First-principles data

The vacancy–oxygen complex (VC–OC) in 4H-carborundum (No. 186) (on the hexagonal site of C and the quasi-cubic site of C, net spin 1 μB at charge +3 and 0 μB at charge +2) was studied in HSE06 hybrid DFT (remark: one charge is never the lowest (negative U); the pair isn't bound at some charges; from an extrapolated curve; such barriers missed their lab check, and real ones can be far lower), where its classical electron trapping barrier from configuration-coordinate potential energy curves, defect charge +3 before capture equals 2.46 eV.
Within DD-r2SCAN, an osmium substitutional on gallium (OsGa) in 3C-gallium monophosphide (net spin 0 μB at charge +1 and 1 μB at charge 0) (remark: from an extrapolated curve; such barriers missed their lab check, and real ones can be far lower) is found to have a classical electron trapping barrier from configuration-coordinate potential energy curves, defect charge +1 before capture of 1.77 eV.
A selenium substitutional on oxygen (SeO) in monoclinic zirconium oxide (No. 14) (on the O site with 3 Zr neighbours at a mean 2.09 Å, net spin 1 μB at charge +1 and 0 μB at charge 0) was studied in r2SCAN meta-GGA (remark: it has rearranged away from the named sites; one charge is never the lowest (negative U); the host also self-traps holes; such barriers missed their lab check, and real ones can be far lower), where its ΔE_b for hole capture, q = 0 (classical, from potential energy curves along the configuration coordinate) equals 0.08 eV and its Marcus activation energy for hole capture by the defect in charge state 0 equals 0.03 eV.
The gallium–aluminum complex (GaSi–AlSi) in diamond cubic elemental silicon (No. 227) (net spin 0 μB at charge 0 and 1 μB at charge -1) was studied in r2SCAN meta-GGA (remark: such barriers missed their lab check, and real ones can be far lower), where its classical electron trapping barrier from configuration-coordinate potential energy curves, defect charge 0 before capture equals 0.13 eV, its electron capture barrier from Marcus theory (initial charge state 0) equals 0.29 eV and its Marcus activation energy for hole capture by the defect in charge state -1 equals 0.02 eV.
Within DD-r2SCAN, the vacancy–carbon complex (VO–CO) in sapphire (aluminium oxide) (net spin 1 μB at charge -1 and 0 μB at charge -2, in a metastable form at charge -1) (remark: such barriers missed their lab check, and real ones can be far lower) is found to have a classical electron trapping barrier from configuration-coordinate potential energy curves, defect charge -1 before capture of 1.19 eV and an electron capture barrier from Marcus theory (initial charge state -1) of 1.22 eV.
A vanadium substitutional on titanium in anatase titanium(IV) oxide (net spin 0 μB at charge +1 and 1 μB at charge 0) was studied in HSE06 hybrid DFT (remark: the carrier changes its orbital on the way; the host also self-traps holes; such barriers missed their lab check, and real ones can be far lower), where its ΔE_b for hole capture, q = 0 (classical, from potential energy curves along the configuration coordinate) equals 0.61 eV and its Marcus activation energy for hole capture by the defect in charge state 0 equals 0.25 eV.
A phosphorus substitutional on oxygen (PO) in β-gallia (No. 12) (on the O site with 4 Ga neighbours at a mean 2.01 Å, net spin 0 μB at charge +5 and 1 μB at charge +4) was studied in HSE06 hybrid DFT (remark: it has rearranged away from the named sites; the same atoms are lower as another defect; one charge is never the lowest (negative U); an unsure charge correction; from an extrapolated curve; such barriers missed their lab check, and real ones can be far lower), where its classical electron trapping barrier from configuration-coordinate potential energy curves, defect charge +5 before capture equals 0.06 eV and its electron capture barrier from Marcus theory (initial charge state +5) equals 0.06 eV.
Within HSE06 hybrid DFT, the vacancy–manganese complex (VN–MnGa) in wurtzite gallium mononitride (net spin 4 μB at charge +3 and 3 μB at charge +2) (remark: from an extrapolated curve; such barriers missed their lab check, and real ones can be far lower) is found to have a classical electron trapping barrier from configuration-coordinate potential energy curves, defect charge +3 before capture of 2.05 eV.
Within r2SCAN meta-GGA, Ga on In's site next to a vacancy of In in bixbyite In2O3 (Ia-3) (on the In site with 6 O neighbours at a mean 2.19 Å and the In site with 6 O neighbours at a mean 2.19 Å, net spin 1 μB at charge -2 and 0 μB at charge -3, in a metastable form at charge -3) (remark: one charge is never the lowest (negative U); such barriers missed their lab check, and real ones can be far lower) is found to have a classical electron trapping barrier from configuration-coordinate potential energy curves, defect charge -2 before capture of 0.15 eV and an electron capture barrier from Marcus theory (initial charge state -2) of 0.12 eV.
The nitrogen–lithium complex (NO–LiZn) in indium gallium zinc oxide (No. 10) (with its cations ordered, on the O site with 2 Ga + 2 Zn neighbours at a mean 2.03 Å, net spin 1 μB at charge +3 and 2 μB at charge +2, in a metastable form at charge +3) was studied in DD-r2SCAN (remark: it has rearranged away from the named sites; one charge is never the lowest (negative U); such barriers missed their lab check, and real ones can be far lower), where its ΔE_b for hole capture, q = +2 (classical, from potential energy curves along the configuration coordinate) equals 0.23 eV.
The hydrogen–magnesium complex (Hᵢ–Mg_Hf) in monoclinic hafnium dioxide (net spin 0 μB at charge +1 and 1 μB at charge 0) was studied in r2SCAN meta-GGA (remark: one charge is never the lowest (negative U); one vibration describes it poorly; from an extrapolated curve; such barriers missed their lab check, and real ones can be far lower), where its classical electron trapping barrier from configuration-coordinate potential energy curves, defect charge +1 before capture equals 0.01 eV and its electron capture barrier from Marcus theory (initial charge state +1) equals 0.07 eV.
A germanium substitutional on hafnium (GeHf) in hafnium zirconate (No. 7) (net spin 0 μB at charge 0 and 1 μB at charge -1) was studied in HSE06 hybrid DFT (remark: one charge is never the lowest (negative U); one vibration describes it poorly; the host also self-traps holes; such barriers missed their lab check, and real ones can be far lower), where its ΔE_b for hole capture, q = -1 (classical, from potential energy curves along the configuration coordinate) equals 2.44 eV.
Within DD-r2SCAN, the vacancy–oxygen complex (VGa–OAs) in zinc-blende gallium monoarsenide (No. 216) (net spin 1 μB at charge -1 and 0 μB at charge -2) (remark: such barriers missed their lab check, and real ones can be far lower) is found to have a classical electron trapping barrier from configuration-coordinate potential energy curves, defect charge -1 before capture of 0.28 eV, an electron capture barrier from Marcus theory (initial charge state -1) of 0.60 eV and a Marcus activation energy for hole capture by the defect in charge state -2 of 0.16 eV.
Within HISS, the vacancy–gallium complex (VAl–GaAl) in wurtzite aluminium nitride (No. 186) (net spin 2 μB at charge +1 and 3 μB at charge 0) (remark: may be a broken-symmetry spin state; the carrier changes its orbital on the way; such barriers missed their lab check, and real ones can be far lower) is found to have a ΔE_b for hole capture, q = 0 (classical, from potential energy curves along the configuration coordinate) of 0.26 eV and a Marcus activation energy for hole capture by the defect in charge state 0 of 0.37 eV.
Within DD-r2SCAN, Ag on Zn's site next to a vacancy of O in wurtzite ZnO (P63mc) (net spin 1 μB at charge +2 and 0 μB at charge +1) (remark: the carrier changes its orbital on the way; such barriers missed their lab check, and real ones can be far lower) is found to have a classical electron trapping barrier from configuration-coordinate potential energy curves, defect charge +2 before capture of 1.80 eV, an electron capture barrier from Marcus theory (initial charge state +2) of 0.91 eV and a Marcus activation energy for hole capture by the defect in charge state +1 of 0.02 eV.